According to r2SCAN+rVV10, polar orthorhombic (Pca21) ZrO2 with Ge on 6.25% of the cation sites (film orientation (111), +1% biaxial strain, Zr30Ge2O64 simulation cell, one quasi-random structure) has an effective coordination number of Ge of 5.5, a mean bond length of Ge of 1.917 Å, an effective coordination number of Zr of 6.4, a mean bond length of Zr of 2.136 Å, an effective coordination number of O of 3.2 and a mean bond length of O of 2.116 Å.